According to r²SCAN, an O atom (bonded to 3 In and 1 Zn; 2.88 Å from the defect) at an O vacancy (charge +2; the missing O was bonded to 2 In and 1 Ga; nearest metals In at 2.1 Å, In at 2.2 Å, Ga at 2.2 Å, In at 3.2 Å and In at 3.9 Å) in amorphous indium gallium zinc oxide with an atomic ratio of In:Ga:Zn = 4:1:1 (remark: not checked against measurements; a learned potential made the glass; without the cell's charged background, about 0.2 eV higher per unit of positive charge; with the core hole its sign may differ) has an initial-state O 1s binding-energy shift (relative to its element's mean in the defect-free film) of 0.40 eV and an initial-state O 1s binding-energy shift (relative to the same atom without the defect) of 0.29 eV.

At the r²SCAN level, an O atom (of a hydroxyl; neighbours In at 2.24 Å (which has 5 O), In at 2.28 Å (6 O), In at 2.40 Å (5 O); H at 0.973 Å; 0.97 Å from the defect) at interstitial H (charge -1; as a hydroxyl; nearest metals Zn at 2.4 Å, Zn at 2.6 Å, In at 2.8 Å, In at 2.8 Å and In at 2.9 Å) in InGaZnO4 in the amorphous phase (remark: not checked against measurements; a learned potential made the glass; it may ionize in a larger cell; metals trap two of the electrons, and in HSE06 such forms are almost never as stable as charge +1; without the cell's charged background, about 0.2 eV higher per unit of positive charge; with the core hole its sign may differ) shows an initial-state O 1s binding-energy shift (relative to its element's mean in the defect-free film) of 0.59 eV and an initial-state O 1s binding-energy shift (relative to the same atom without the defect) of 1.09 eV.

According to r²SCAN, an O atom (bonded to 1 Ga and 3 Zn; to 1 Ga and 2 Zn without the defect; 3.95 Å from the defect) at interstitial H (charge -1; as a hydroxyl; nearest metals Zn at 2.4 Å, Zn at 2.5 Å, Zn at 2.5 Å, Ga at 2.7 Å and In at 2.8 Å) in amorphous indium gallium zinc oxide with an atomic ratio of In:Ga:Zn = 5:1:6 (remark: not checked against measurements; a learned potential made the glass; it may ionize in a larger cell; metals trap two of the electrons, and in HSE06 such forms are almost never as stable as charge +1; includes a lasting rearrangement of the glass; without the cell's charged background, about 0.2 eV higher per unit of positive charge; with the core hole its sign may differ) has an initial-state O 1s binding-energy shift (relative to its element's mean in the defect-free film) of 0.29 eV and an initial-state O 1s binding-energy shift (relative to the same atom without the defect) of 0.49 eV.

At the r²SCAN level, an O atom (bonded to 3 In and 1 Ga; to 1 In, 1 Ga and 1 Zn without the defect; 2.49 Å from the defect) at interstitial H (charge -1; as H on metal; nearest metals Ga at 1.8 Å, Zn at 1.9 Å, In at 2.0 Å, Ga at 3.3 Å and Zn at 3.7 Å) in amorphous indium gallium zinc oxide with an atomic ratio of In:Ga:Zn = 2:2:1 (remark: not checked against measurements; a learned potential made the glass; usually not the lowest form at this charge; without the cell's charged background, about 0.2 eV higher per unit of positive charge; with the core hole its sign may differ) shows an initial-state O 1s binding-energy shift (relative to its element's mean in the defect-free film) of -0.27 eV and an initial-state O 1s binding-energy shift (relative to the same atom without the defect) of -0.33 eV.

According to r²SCAN, an O atom (neighbours Ga at 1.82 Å (which has 4 O), Ga at 1.87 Å (3 O), Zn at 2.04 Å (5 O); 3.13 Å from the defect) at an O vacancy (charge 0; the missing O was bonded to 1 Ga and 2 Zn; nearest metals Ga at 1.6 Å, Zn at 1.7 Å, Zn at 1.8 Å, In at 3.0 Å and Ga at 3.4 Å) in amorphous indium gallium zinc oxide with an atomic ratio of In:Ga:Zn = 5:1:3 (remark: not checked against measurements; a learned potential made the glass; with the core hole its sign may differ) has an initial-state O 1s binding-energy shift (relative to its element's mean in the defect-free film) of -0.12 eV and an initial-state O 1s binding-energy shift (relative to the same atom without the defect) of -0.19 eV.

At the r²SCAN level, an O atom (bonded to 3 In; 2.89 Å from the defect) at interstitial H (charge +1; as a hydroxyl; nearest metals In at 2.5 Å, In at 2.6 Å, Zn at 2.8 Å, In at 3.1 Å and Ga at 3.3 Å) in amorphous In-Ga-Zn oxide (In:Ga:Zn = 10:1:1) (remark: not checked against measurements; a learned potential made the glass; without the cell's charged background, about 0.2 eV higher per unit of positive charge; with the core hole its sign may differ) shows an initial-state O 1s binding-energy shift (relative to its element's mean in the defect-free film) of 0.15 eV and an initial-state O 1s binding-energy shift (relative to the same atom without the defect) of 0.12 eV.

According to r²SCAN, an O atom (bonded to 1 In, 1 Ga and 1 Zn; 3.33 Å from the defect) at interstitial H (charge +1; as a hydroxyl; nearest metals Ga at 2.5 Å, Zn at 2.5 Å, Zn at 2.6 Å, Zn at 2.7 Å and In at 2.8 Å) in amorphous indium gallium zinc oxide with an atomic ratio of In:Ga:Zn = 1:1:4 (remark: not checked against measurements; a learned potential made the glass; without the cell's charged background, about 0.2 eV higher per unit of positive charge; with the core hole its sign may differ) has an initial-state O 1s binding-energy shift (relative to its element's mean in the defect-free film) of -0.39 eV and an initial-state O 1s binding-energy shift (relative to the same atom without the defect) of -0.07 eV.

According to r²SCAN, an O atom (bonded to 3 In; 2.83 Å from the defect) at an O vacancy (charge 0; the missing O was bonded to 4 In; nearest metals In at 2.2 Å, In at 2.2 Å, In at 2.4 Å, In at 2.4 Å and In at 3.1 Å) in amorphous indium gallium zinc oxide with an atomic ratio of In:Ga:Zn = 4:2:3 (remark: not checked against measurements; a learned potential made the glass; with the core hole its sign may differ) has an initial-state O 1s binding-energy shift (relative to its element's mean in the defect-free film) of 0.07 eV and an initial-state O 1s binding-energy shift (relative to the same atom without the defect) of 0.41 eV.

At the r²SCAN level, an O atom (bonded to 2 Ga and 2 Zn; 3.55 Å from the defect) at an O vacancy (charge 0; the missing O was bonded to 1 Ga and 3 Zn; nearest metals Zn at 1.5 Å, Ga at 1.7 Å, Zn at 2.0 Å, Zn at 3.1 Å and Zn at 3.2 Å) in amorphous gallium-zinc oxide (1:2 Ga:Zn) (remark: not checked against measurements; a learned potential made the glass; with the core hole its sign may differ) shows an initial-state O 1s binding-energy shift (relative to its element's mean in the defect-free film) of 0.65 eV and an initial-state O 1s binding-energy shift (relative to the same atom without the defect) of 0.00 eV.

At the r²SCAN level, an O atom (bonded to 4 Zn; 3.34 Å from the defect) at an O vacancy (charge 0; the missing O was bonded to 4 Zn; nearest metals Zn at 1.5 Å, Zn at 1.9 Å, Zn at 2.2 Å, Zn at 2.3 Å and Zn at 3.3 Å) in amorphous In-Zn oxide (In:Zn = 1:3) (remark: not checked against measurements; a learned potential made the glass; includes a lasting rearrangement of the glass; with the core hole its sign may differ) shows an initial-state O 1s binding-energy shift (relative to its element's mean in the defect-free film) of 0.13 eV and an initial-state O 1s binding-energy shift (relative to the same atom without the defect) of 0.24 eV.

According to r²SCAN, an O atom (bonded to 1 In, 1 Ga and 2 Zn; 2.82 Å from the defect) at interstitial H (charge -1; as H on metal; nearest metals Zn at 1.7 Å, Ga at 1.8 Å, In at 2.6 Å, Ga at 3.2 Å and Zn at 3.2 Å) in amorphous indium gallium zinc oxide with an atomic ratio of In:Ga:Zn = 3:1:2 (remark: not checked against measurements; a learned potential made the glass; usually not the lowest form at this charge; without the cell's charged background, about 0.2 eV higher per unit of positive charge; with the core hole its sign may differ) has an initial-state O 1s binding-energy shift (relative to its element's mean in the defect-free film) of -0.10 eV and an initial-state O 1s binding-energy shift (relative to the same atom without the defect) of -0.04 eV.

At the r²SCAN level, an O atom (bonded to 2 In and 1 Ga; to 1 In and 2 Ga without the defect; 2.96 Å from the defect) at interstitial H (charge +1; as a hydroxyl; nearest metals Ga at 2.3 Å, Ga at 2.3 Å, Ga at 2.5 Å, Ga at 2.9 Å and In at 3.2 Å) in amorphous indium-gallium oxide (1:1 In:Ga) (remark: not checked against measurements; a learned potential made the glass; without the cell's charged background, about 0.2 eV higher per unit of positive charge; with the core hole its sign may differ) shows an initial-state O 1s binding-energy shift (relative to its element's mean in the defect-free film) of -0.38 eV and an initial-state O 1s binding-energy shift (relative to the same atom without the defect) of -0.01 eV.

At the r²SCAN level, an O atom (neighbours Ga at 1.89 Å (which has 4 O), In at 2.22 Å (5 O), In at 2.23 Å (5 O), In at 2.44 Å (6 O); 1.75 Å from the defect) at an O vacancy (charge +2; the missing O was bonded to 2 In and 1 Ga; nearest metals Ga at 2.0 Å, In at 2.0 Å, In at 2.9 Å, In at 3.4 Å and Ga at 3.5 Å) in amorphous In-Ga-Zn oxide (In:Ga:Zn = 1:2:1) (remark: not checked against measurements; a learned potential made the glass; includes a lasting rearrangement of the glass; without the cell's charged background, about 0.2 eV higher per unit of positive charge; with the core hole its sign may differ) shows an initial-state O 1s binding-energy shift (relative to its element's mean in the defect-free film) of 1.20 eV and an initial-state O 1s binding-energy shift (relative to the same atom without the defect) of 0.81 eV.

At the r²SCAN level, an O atom (bonded to 4 In; 3.34 Å from the defect) at an O vacancy (charge 0; the missing O was bonded to 3 In; nearest metals In at 1.8 Å, In at 1.8 Å, In at 2.5 Å, In at 3.4 Å and In at 3.7 Å) in In2O3 in the amorphous phase (remark: not checked against measurements; a learned potential made the glass; with the core hole its sign may differ) shows an initial-state O 1s binding-energy shift (relative to its element's mean in the defect-free film) of 0.27 eV and an initial-state O 1s binding-energy shift (relative to the same atom without the defect) of -0.11 eV.